DFT results

transition-state theory on optB88-vdW//r2SCAN+rVV10 run on amorphous TiO2 with 4.1 OH per nm², reaction MoCl5 → MoCl4* + Cl* at a full inhibitor layer of butanethiol (bound by BuSH + OH* → C4H9S* + H2O; 2.7 per nm²), 1.46 nm² cell, gas at 10 Pa (remark: not checked against measurements; from a constrained structure, not a true saddle; one patch of a glass that a learned potential made; the product can fall back, so it assumes a further step that takes 1 s; with estimated vibrations) finished: log₁₀ of the net reaction rate per surface site (s⁻¹) at 250 °C, side reactions ignored = -6.8, log₁₀ of the net reaction rate per surface site (s⁻¹) at 400 °C, side reactions ignored = -7.7, log₁₀ of the net reaction rate per surface site (s⁻¹) at 550 °C, side reactions ignored = -8.8
transition-state theory on HSE06-D3(BJ)//r2SCAN+rVV10 run on amorphous Al2O3 film surface with an areal OH density of 7.2/nm², reaction O-[C3H7Cl2Si]* + MoO2Cl2 → O-MoOCl2(O[C3H7Cl2Si])* at a full inhibitor layer of trichloro(propyl)silane (bound by Si(nPr)Cl3 + H* → SiC3H7Cl2* + HCl; 2.7 per nm²), 1.11 nm² supercell, gas pressure 10 Pa (remark: not checked against measurements; an unconfirmed saddle; one patch of a glass that a learned potential made; the product can fall back, so it assumes a further step that takes 1 s; the slab has a lower form; with estimated vibrations) finished: log₁₀ of the net reaction rate per surface site (s⁻¹) at 250 °C, side reactions ignored = -4.3, log₁₀ of the net reaction rate per surface site (s⁻¹) at 400 °C, side reactions ignored = -5.8, log₁₀ of the net reaction rate per surface site (s⁻¹) at 550 °C, side reactions ignored = -7.3
transition-state theory on HSE06-D3(BJ)//r2SCAN+rVV10 run on amorphous Si3N4 surface with 4.3 NH2 nm⁻² and 4.3 NH nm⁻², reaction [C4H7O]H* + RuO4 → [C4H7O]ORuO2(OH)* at a full inhibitor layer of butanal (bound by butanal → C4H8O*; 0.9 per nm²), 1.16 nm² supercell, gas pressure 10 Pa (remark: not checked against measurements; its edge-sharing tetrahedra may be unusually reactive; its electronic state is in doubt; one patch of a glass that a learned potential made; the slab has a lower form; with estimated vibrations) finished: log₁₀ of the net reaction rate per surface site (s⁻¹) at 150 °C, side reactions ignored = 2.6, log₁₀ of the net reaction rate per surface site (s⁻¹) at 250 °C, side reactions ignored = 2.4, log₁₀ of the net reaction rate per surface site (s⁻¹) at 350 °C, side reactions ignored = 2.2
transition-state theory on rev-vdW-DF2//r2SCAN+rVV10 run on bare Mo(110), reaction C2H3O* + H2 → C2H4O + H* at a full inhibitor layer of acetic acid (bound by AcOH → C2H3O* + O* + ½ H2; 3.9 per nm²), 1.54 nm² cell, gas at 10 Pa (remark: r2SCAN+rVV10 missed its lab check on layers' densities and losses; the loss may only thin the layer) finished: log₁₀ of the net reaction rate per surface site (s⁻¹) at 150 °C, side reactions ignored = -4.8, log₁₀ of the net reaction rate per surface site (s⁻¹) at 250 °C, side reactions ignored = -2.5, log₁₀ of the net reaction rate per surface site (s⁻¹) at 350 °C, side reactions ignored = -1.1, log₁₀ of the net reaction rate per surface site (s⁻¹) at 450 °C, side reactions ignored = -0.3
transition-state theory on r2SCAN+rVV10 run on bare W(110) surface, reaction PhNMe2 → C8H10N* + H* (by C-H scission; PhNMe2 = N,N-dimethylaniline), 1.13 nm² supercell, gas pressure 10 Pa (remark: this method missed its lab check on sticking probabilities) finished: log₁₀ of the net reaction rate per surface site (s⁻¹) at 150 °C, side reactions ignored = 4.3, log₁₀ of the net reaction rate per surface site (s⁻¹) at 250 °C, side reactions ignored = 4.3, log₁₀ of the net reaction rate per surface site (s⁻¹) at 350 °C, side reactions ignored = 4.3, log₁₀ of the net reaction rate per surface site (s⁻¹) at 450 °C, side reactions ignored = 4.3
transition-state theory on r2SCAN+rVV10 run on amorphous HfO2 film surface with an areal OH density of 6.7/nm², reaction HfCp2Cl2 → Hf(C5H5)2Cl* + Cl* (HfCp2Cl2 = dichlorobis(cyclopentadienyl)hafnium), 1.19 nm² supercell, gas pressure 10 Pa (remark: this method missed its lab check on sticking probabilities; a lower path may exist; one patch of a glass that a learned potential made; the product can fall back, so it assumes a further step that takes 1 s) finished: log₁₀ of the net reaction rate per surface site (s⁻¹) at 150 °C, side reactions ignored = 0.3, log₁₀ of the net reaction rate per surface site (s⁻¹) at 250 °C, side reactions ignored = -1.7, log₁₀ of the net reaction rate per surface site (s⁻¹) at 350 °C, side reactions ignored = -3.8, log₁₀ of the net reaction rate per surface site (s⁻¹) at 450 °C, side reactions ignored = -5.3
transition-state theory on ωB97M-V//r2SCAN+rVV10 run on amorphous SiO2 with a methylated surface, used as a model of SiOCH, having 2.8 Si-CH3 and 1.4 OH per square nanometer, reaction O-H* + Hf(NMe2)4 → O-Hf(NMe2)3* + HNMe2 (Hf(NMe2)4 = tetrakis(dimethylamido)hafnium), 1.45 nm² supercell, gas pressure 10 Pa (remark: r2SCAN+rVV10 missed its lab check on sticking probabilities; an upper limit; no saddle was found; one patch of a glass that a learned potential made; the slab may have a lower form) finished: log₁₀ of the net reaction rate per surface site (s⁻¹) at 150 °C, side reactions ignored = 4.1, log₁₀ of the net reaction rate per surface site (s⁻¹) at 250 °C, side reactions ignored = 4.1, log₁₀ of the net reaction rate per surface site (s⁻¹) at 350 °C, side reactions ignored = 4.0, log₁₀ of the net reaction rate per surface site (s⁻¹) at 450 °C, side reactions ignored = 4.0
transition-state theory on optB88-vdW//r2SCAN+rVV10 run on bare Cu(111) surface, reaction thiophene → C4H4S* (with its ring open), 0.88 nm² supercell, gas pressure 10 Pa (remark: r2SCAN+rVV10 missed its lab check on sticking probabilities; the product can fall back, so it assumes a further step that takes 1 s) finished: log₁₀ of the net reaction rate per surface site (s⁻¹) at 150 °C, side reactions ignored = -10.5, log₁₀ of the net reaction rate per surface site (s⁻¹) at 250 °C, side reactions ignored = -11.1, log₁₀ of the net reaction rate per surface site (s⁻¹) at 350 °C, side reactions ignored = -11.4, log₁₀ of the net reaction rate per surface site (s⁻¹) at 450 °C, side reactions ignored = -11.6
transition-state theory on r2SCAN+rVV10 run on clean TiN(100), reaction MoCl5 → MoCl4* + Cl* at a full inhibitor layer of methanethiol (bound by MeSH → CH3S* + ½ H2; 6.2 per nm²), less one molecule per cell,, 1.78 nm² supercell, gas pressure 10 Pa (remark: not checked against measurements; from a constrained structure, not a true saddle; its electronic state is in doubt; other bonds change too; the adsorbed precursor is ionized, so this holds only at about one per cell; the product can fall back, so it assumes a further step that takes 1 s; the rate leaves out the wait in a deeper state, so may be far too fast; the top may be a constrained point on the way into the layer; with estimated vibrations) finished: log₁₀ of the net reaction rate per surface site (s⁻¹) at 250 °C, side reactions ignored = 4.1, log₁₀ of the net reaction rate per surface site (s⁻¹) at 400 °C, side reactions ignored = 3.6, log₁₀ of the net reaction rate per surface site (s⁻¹) at 550 °C, side reactions ignored = 0.3
transition-state theory on r2SCAN+rVV10 run on bare Ru(0001), reaction Hf(OtBu)4 → Hf(OtBu)3* + OtBu* (Hf(OtBu)4 = tetrakis(tert-butoxo)hafnium) at a full inhibitor layer of acetic acid (bound by AcOH → C2H3O2* + ½ H2; 7.6 per nm²), 1.57 nm² cell, gas at 10 Pa (remark: not checked against measurements; a surface atom is drawn up, over an unknown barrier; from a constrained structure, not a true saddle; the final products' energy is unknown; the inhibitors move aside, over an unknown barrier; with estimated vibrations) finished: log₁₀ of the net reaction rate per surface site (s⁻¹) at 150 °C, side reactions ignored = -83.7, log₁₀ of the net reaction rate per surface site (s⁻¹) at 250 °C, side reactions ignored = -68.7, log₁₀ of the net reaction rate per surface site (s⁻¹) at 350 °C, side reactions ignored = -58.5
transition-state theory on r2SCAN+rVV10 run on amorphous MoO3 with 4.1 × 10¹⁴ OH/cm² (model of Mo native oxide), reaction O-H* + Hf(NMe2)4 → O-Hf(NMe2)3* + HNMe2 (Hf(NMe2)4 = tetrakis(dimethylamido)hafnium) at a full inhibitor layer of (dimethylamino)trimethylsilane (bound by SiMe3(NMe2) + H* → SiC3H9* + C2H7N; 2.7 per nm²), less one molecule per cell,, 1.46 nm² supercell, gas pressure 10 Pa (remark: not checked against measurements; from a constrained structure, not a true saddle; one patch of a glass that a learned potential made; the true top may be higher; with estimated vibrations) finished: log₁₀ of the net reaction rate per surface site (s⁻¹) at 150 °C, side reactions ignored = 4.1, log₁₀ of the net reaction rate per surface site (s⁻¹) at 250 °C, side reactions ignored = 3.9, log₁₀ of the net reaction rate per surface site (s⁻¹) at 350 °C, side reactions ignored = 3.0
transition-state theory on rev-vdW-DF2//r2SCAN+rVV10 run on bare Co(0001) surface, reaction MoO2Cl2 → MoO2Cl* + Cl* at a full inhibitor layer of 3-hexyne (bound by hexyne → C6H9* + ½ H2; 3.4 per nm²), less one molecule per cell,, 1.47 nm² supercell, gas pressure 10 Pa (remark: not checked against measurements; from a constrained structure, not a true saddle; the product can fall back, so it assumes a further step that takes 1 s; the reference layer relaxed to a lower form; with estimated vibrations) finished: log₁₀ of the net reaction rate per surface site (s⁻¹) at 250 °C, side reactions ignored = 0.5, log₁₀ of the net reaction rate per surface site (s⁻¹) at 400 °C, side reactions ignored = 0.4, log₁₀ of the net reaction rate per surface site (s⁻¹) at 550 °C, side reactions ignored = 0.1